First-principles data

Formula	Space group	Method	Mean Bader basin volume (Tl) [Å³]	Mean Bader basin volume (Mg) [Å³]	Mean Bader basin volume (As) [Å³]	Mean Bader basin volume (I) [Å³]
MgTlAsI6	P312	r2SCAN+rVV10	32.7	6.5	18.5	48.6